Calculated properties

With PBEsol ΔSCF on r²SCAN+rVV10 geometries, we obtain for a surface W atom (bonded to 10 W, and to N and Ta of the adsorbate; 0.2 Å above the adsorbate-free surface's top heavy atom) beside the adsorbed product of the step Ta(NMe2)5 → Ta(NMe2)4* + NMe2* on clean W(110) surface (adsorbed at an areal density of 0.88/nm²) (remark: its lab check passed, but had no case like this; the product may have lower forms) a core-level W 4f7/2 binding energy (from the Fermi level, calibrated to one measured line) of 31.21 eV and a core-level W 4f7/2 binding-energy shift (relative to the substrate's own line) of -0.18 eV.